{"compound": "the transition state for diffusion of P into the Rh(100) surface", "system": "1.7 P atoms/nm², between its most stable site on the surface and that 2.15 to 4.3 Å deep", "method": "rev-vdW-DF2", "remark": "the saddle leads to a state with a displaced host atom", "height of P above the clean surface's top atoms [Å]": -0.18, "distance from P to the nearest Rh [Å]": 2.13, "Bader charge of P [e]": 0.34}
{"compound": "transition state for P penetration into the Ru(10-11) surface", "system": "areal density 1.5 P nm⁻², hop between the lowest-energy on-surface site and the lowest-energy site 2.15–4.3 Å beneath the surface", "method": "rev-vdW-DF2", "remark": "the saddle leads to a state with a displaced host atom", "height of P above the clean surface's top atoms [Å]": -2.97, "distance from P to the nearest Ru [Å]": 2.11, "Bader charge of P [e]": 0.18}